* Ti6Pt7Al16 [Fm-3m, #225], Ag incorporated on the Pt sublattice (AgPt) (site 1 of 2), 1 in 7: HSE06 substitution energy 3.6 eV
* LaRu2Ga3 [P6/mmm, #191], Ge incorporated on the Ga sublattice (GeGa), 1 in 18: PBEsol substitution energy 0.1 eV
* ordered Hf0.25Zr0.75P [Pm-3m, #221], As incorporated on the P sublattice (AsP) (next to 2 Hf and 4 Zr), 1 in 16: mBEEF (remark: doubtful: it includes the strain energy of another functional's geometry) substitution energy 0.5 eV
* rock-salt PbSe [Fm-3m, #225], Ta incorporated on the Pb sublattice (TaPb), 1 in 16: vdW-DF-cx (remark: doubtful: it includes the strain energy of another functional's geometry) substitution energy 2.4 eV